DFT results

crystal; system; theory; remark; net GPC (Rh, 100 °C) [atoms/nm²]; net GPC (Rh, 200 °C) [atoms/nm²]; net GPC (Rh, 300 °C) [atoms/nm²]; net GPC (Rh, 400 °C) [atoms/nm²]
thermal ALD of Rh on Rh(111) using CpRh(COD) and CH3CH2OH; doses: 10 Pa for 2 s then 100 Pa for 10 s, with 5 s purges, cod: 1,5-cyclooctadiene; a mean-field microkinetic model on RPBE//rev-vdW-DF2 (worse than guessing on published processes); "this model missed its lab check; the model has no sink for the precursor's carbon, so any that stays limits growth; no growth of Rh; that may be false, as this functional puts deposition too far uphill"; 0.00; 0.00; 0.00; 0.00